| formula | case | method | remark | result |
|---|---|---|---|---|
| wurtzite-structure Al₀.₈₃Sc₀.₁₇N with 12.5% of its cation sites occupied by Lu | zero stress, one Al₃₄Sc₈Lu₆N₄₈ special quasirandom structure (SQS), single-domain | DFT-LDA | not checked against measurements | piezoelectric coefficient e33 2.55 C/m²; piezoelectric coefficient e31 -0.80 C/m²; piezoelectric coefficient e15 -0.28 C/m²; e31,f piezoelectric coefficient of a substrate-clamped film -2.43 C/m² |
| polar orthorhombic (Pca21) HfO₂ with Ti on 12.5% of the cation sites | ε_biax = -2%, (001) film, one Hf₂₈Ti₄O₆₄ SQS, monodomain, axes: 1 long, 3 along P (P = 0 in fluorite) | r2SCAN meta-GGA | not checked against measurements | piezoelectric coefficient e33 -0.69 C/m²; piezoelectric coefficient e31 -1.74 C/m²; piezoelectric coefficient e32 -1.81 C/m²; piezoelectric coefficient e15 -0.24 C/m²; piezoelectric coefficient e24 0.88 C/m² |
| orthorhombic (oIII, Pca2_1) HfO₂ with 4.69% of its oxygen sites left vacant without charge compensation | fully relaxed Hf₃₂O₆₁ supercell, single-domain, x_1 along the long axis and x_3 along P, with P referenced to fluorite | r2SCAN meta-GGA | not checked against measurements | piezoelectric coefficient e33 -1.60 C/m²; piezoelectric coefficient e31 -1.53 C/m²; piezoelectric coefficient e32 -1.39 C/m²; piezoelectric coefficient e15 -0.20 C/m²; piezoelectric coefficient e24 0.66 C/m² |
| wurtzite-structure GaN with 16.7% of its cation sites occupied by B | (0001) film, +3% epitaxial strain, one Ga₄₀B₈N₄₈ SQS supercell, single-domain state | DFT (PBEsol) | not checked against measurements | piezoelectric coefficient e33 1.10 C/m²; piezoelectric coefficient e31 -0.03 C/m²; piezoelectric coefficient e15 -0.05 C/m²; e31,f piezoelectric coefficient of a substrate-clamped film -0.30 C/m² |
| Mg-Nb co-doped wurtzite GaN with 33.3% Mg and 16.7% Nb on the cation sites | zero stress, one Ga₂₄Mg₁₆Nb₈N₄₈ special quasirandom structure (SQS), single-domain | DFT (PBEsol) | not checked against measurements | piezoelectric coefficient e33 1.78 C/m²; piezoelectric coefficient e31 -0.43 C/m²; piezoelectric coefficient e15 -0.20 C/m²; e31,f piezoelectric coefficient of a substrate-clamped film -1.34 C/m² |
| Ca-Hf co-doped wurtzite AlN with 16.7% Ca and 16.7% Hf on the cation sites | (0001) film, 0% epitaxial strain, one Al₃₂Ca₈Hf₈N₄₈ SQS supercell, single-domain state | r²SCAN+rVV10 | not checked against measurements | piezoelectric coefficient e33 1.74 C/m²; piezoelectric coefficient e31 -0.73 C/m²; piezoelectric coefficient e15 -0.32 C/m²; e31,f piezoelectric coefficient of a substrate-clamped film -1.63 C/m² |
| polar orthorhombic (Pca21) Hf0.5Zr0.5O2 with Y on 6.25% of the cation sites and compensating vacancies on 1.56% of the O sites | (001) film at +2% biaxial strain, one quasi-random Hf15Zr15Y2O63 cell, single domain, axis 1 the long one and 3 along the polarization as counted from fluorite | r²SCAN+rVV10 | not checked against measurements | piezoelectric coefficient e33 -1.99 C/m²; piezoelectric coefficient e31 -2.60 C/m²; piezoelectric coefficient e32 -1.86 C/m²; piezoelectric coefficient e15 -0.49 C/m²; piezoelectric coefficient e24 0.47 C/m² |
| polar orthorhombic (Pca21) Hf0.5Zr0.5O2 with Y on 12.5% of the cation sites and Nb on 12.5% of the cation sites | stress-free, one quasi-random Hf12Zr12Y4Nb4O64 cell, single domain, axis 1 the long one and 3 along the polarization as counted from fluorite | DFT-LDA | not checked against measurements | piezoelectric coefficient e33 -1.81 C/m²; piezoelectric coefficient e31 -1.50 C/m²; piezoelectric coefficient e32 -1.64 C/m²; piezoelectric coefficient e15 -0.21 C/m²; piezoelectric coefficient e24 0.83 C/m² |
| wurtzite-structure GaN with 8.33% of its cation sites occupied by Er | zero stress, one Ga₄₄Er₄N₄₈ special quasirandom structure (SQS), single-domain | r²SCAN+rVV10 | not checked against measurements | piezoelectric coefficient e33 1.08 C/m²; piezoelectric coefficient e31 -0.50 C/m²; piezoelectric coefficient e15 -0.31 C/m²; e31,f piezoelectric coefficient of a substrate-clamped film -0.85 C/m² |
| wurtzite-structure Ga₀.₇₅Sc₀.₂₅N with 12.5% of its cation sites occupied by La | zero stress, one Ga₃₀Sc₁₂La₆N₄₈ special quasirandom structure (SQS), single-domain | r²SCAN+rVV10 | not checked against measurements | piezoelectric coefficient e33 1.91 C/m²; piezoelectric coefficient e31 -0.59 C/m²; piezoelectric coefficient e15 -0.39 C/m²; e31,f piezoelectric coefficient of a substrate-clamped film -1.61 C/m² |
| polar orthorhombic (Pca21) ZrO2 with Lu on 12.5% of the cation sites and Nb on 12.5% of the cation sites | stress-free, one quasi-random Zr24Lu4Nb4O64 cell, single domain, axis 1 the long one and 3 along the polarization as counted from fluorite | HSE06 hybrid DFT | not checked against measurements | piezoelectric coefficient e33 -1.77 C/m²; piezoelectric coefficient e31 -3.00 C/m²; piezoelectric coefficient e32 -2.21 C/m²; piezoelectric coefficient e15 -0.48 C/m²; piezoelectric coefficient e24 0.69 C/m² |
| wurtzite AlN doped with B (25% of all cation sites), with the dopants filling adjacent c-planes in sequence | monodomain state, Al₃₆B₁₂N₄₈ cell at its equilibrium lattice parameters | r2SCAN meta-GGA | not checked against measurements | piezoelectric coefficient e33 1.33 C/m²; piezoelectric coefficient e31 -0.42 C/m²; piezoelectric coefficient e15 -0.36 C/m²; e31,f piezoelectric coefficient of a substrate-clamped film -0.78 C/m² |
| polar orthorhombic (Pca21) ZrO₂ | (111) thin film under -3% epitaxial strain, equal biaxial, single-domain, Cartesian 1 along the longest lattice vector, 3 along +P with fluorite as the zero of polarization | DFT (PBEsol) | not checked against measurements | piezoelectric coefficient e33 -2.59 C/m²; piezoelectric coefficient e31 -1.11 C/m²; piezoelectric coefficient e32 -2.19 C/m²; piezoelectric coefficient e15 -0.15 C/m²; piezoelectric coefficient e24 0.84 C/m² |
| polar orthorhombic (Pca21) ZrO₂ with La on 6.25% of the cation sites and compensating vacancies on 1.56% of the O sites | ε_biax = -1%, (001) film, one Zr₃₀La₂O₆₃ SQS, monodomain, axes: 1 long, 3 along P (P = 0 in fluorite) | DFT-LDA | not checked against measurements | piezoelectric coefficient e33 -1.63 C/m²; piezoelectric coefficient e31 -0.74 C/m²; piezoelectric coefficient e32 -1.76 C/m²; piezoelectric coefficient e15 -0.07 C/m²; piezoelectric coefficient e24 0.82 C/m² |
| wurtzite Al0.67Sc0.33N with Ca on 8.33% of the cation sites and Hf on 8.33% of the cation sites | stress-free, one quasi-random Al24Sc16Hf4Ca4N48 cell, single domain | r²SCAN+rVV10 | not checked against measurements; functionals disagree widely | piezoelectric coefficient e33 3.22 C/m² |
| orthorhombic (oIII, Pca2_1) Hf₀.₅Zr₀.₅O₂ with 1.56% of its oxygen sites left vacant without charge compensation | ε_biax = +2%, (001) film, one Hf₁₆Zr₁₆O₆₃ SQS, monodomain, axes: 1 long, 3 along P (P = 0 in fluorite) | DFT-LDA | not checked against measurements | piezoelectric coefficient e33 -2.36 C/m²; piezoelectric coefficient e31 -2.06 C/m²; piezoelectric coefficient e32 -1.72 C/m²; piezoelectric coefficient e15 -0.40 C/m²; piezoelectric coefficient e24 0.58 C/m² |
| polar orthorhombic (Pca21) ZrO₂ with Sn on 25% of the cation sites | fully relaxed (zero stress), one Zr₂₄Sn₈O₆₄ SQS realization, single ferroelectric domain, Voigt axes 1 ∥ long lattice vector and 3 ∥ P counted from fluorite | DFT-LDA | not checked against measurements | piezoelectric coefficient e33 -2.76 C/m²; piezoelectric coefficient e31 -3.35 C/m²; piezoelectric coefficient e32 -2.33 C/m²; piezoelectric coefficient e15 -0.46 C/m²; piezoelectric coefficient e24 0.39 C/m² |
| Ca-Ta co-doped wurtzite AlN with 25% Ca and 12.5% Ta on the cation sites | zero stress, one Al₃₀Ca₁₂Ta₆N₄₈ special quasirandom structure (SQS), single-domain | HSE06 hybrid DFT | not checked against measurements | piezoelectric coefficient e33 1.82 C/m²; piezoelectric coefficient e31 -0.38 C/m²; piezoelectric coefficient e15 -0.28 C/m²; e31,f piezoelectric coefficient of a substrate-clamped film -1.74 C/m² |
| polar orthorhombic (Pca21) Hf₀.₅Zr₀.₅O₂ with Gd on 6.25% of the cation sites and compensating vacancies on 1.56% of the O sites | ε_biax = -1%, (001) film, one Hf₁₅Zr₁₅Gd₂O₆₃ SQS, monodomain, axes: 1 long, 3 along P (P = 0 in fluorite) | DFT-LDA | not checked against measurements | piezoelectric coefficient e33 -1.39 C/m²; piezoelectric coefficient e31 -0.64 C/m²; piezoelectric coefficient e32 -1.56 C/m²; piezoelectric coefficient e15 -0.01 C/m²; piezoelectric coefficient e24 0.80 C/m² |
| Li-P co-doped wurtzite AlN with 8.33% Li and 8.33% P on the cation sites | zero stress, one Al₄₀Li₄P₄N₄₈ special quasirandom structure (SQS), single-domain | HSE06 hybrid DFT | not checked against measurements | piezoelectric coefficient e33 1.25 C/m²; piezoelectric coefficient e31 -0.53 C/m²; piezoelectric coefficient e15 -0.28 C/m²; e31,f piezoelectric coefficient of a substrate-clamped film -0.97 C/m² |
| wurtzite-structure Al₀.₇₅Sc₀.₂₅N with 8.33% of its cation sites occupied by Ga | (0001) film, +1% epitaxial strain, one Al₃₂Sc₁₂Ga₄N₄₈ SQS supercell, single-domain state | r2SCAN meta-GGA | not checked against measurements | piezoelectric coefficient e33 2.34 C/m²; piezoelectric coefficient e31 -0.63 C/m²; piezoelectric coefficient e15 -0.19 C/m²; e31,f piezoelectric coefficient of a substrate-clamped film -1.86 C/m² |
| polar orthorhombic (Pca21) Hf₀.₅Zr₀.₅O₂ with Ga on 6.25% of the cation sites and compensating vacancies on 1.56% of the O sites | ε_biax = -1%, (111) film, one Hf₁₅Zr₁₅Ga₂O₆₃ SQS, monodomain, axes: 1 long, 3 along P (P = 0 in fluorite) | DFT (PBEsol) | not checked against measurements | piezoelectric coefficient e33 -1.56 C/m²; piezoelectric coefficient e31 -1.21 C/m²; piezoelectric coefficient e32 -1.81 C/m²; piezoelectric coefficient e15 -0.23 C/m²; piezoelectric coefficient e24 0.96 C/m² |
| polar orthorhombic (Pca21) Hf0.5Zr0.5O2 with N on 6.25% of the anion sites and compensating vacancies on 3.12% of the O sites | stress-free, one quasi-random Hf16Zr16O58N4 cell, single domain, axis 1 the long one and 3 along the polarization as counted from fluorite | DFT (PBEsol) | not checked against measurements; functionals disagree widely | piezoelectric coefficient e33 -0.36 C/m² |
| polar orthorhombic (Pca21) Hf₀.₅Zr₀.₅O₂ with Ti on 6.25% of the cation sites | ε_biax = 0%, (111) film, one Hf₁₅Zr₁₅Ti₂O₆₄ SQS, monodomain, axes: 1 long, 3 along P (P = 0 in fluorite) | r²SCAN+rVV10 | not checked against measurements | piezoelectric coefficient e33 -1.82 C/m²; piezoelectric coefficient e31 -2.44 C/m²; piezoelectric coefficient e32 -2.07 C/m²; piezoelectric coefficient e15 -0.43 C/m²; piezoelectric coefficient e24 0.68 C/m² |